Calculated properties

Q: What does PBEsol give for the Mn-Ga compound MnGa (P4/mmm) (constrained to the TiGa lattice)?
A: The calculated Eg is 0.0 eV.

Q: What does PET-OMAD-S (machine-learned potential) give for lead tin titanium oxide (Pb2SnTiO6) (P4mm) (uniaxial [100] strain of -3%, laterally clamped)?
A: The strain energy Es is 9.771 meV atom⁻¹ and the applied uniaxial stress (σ > 0 for tension) is -8.234 GPa.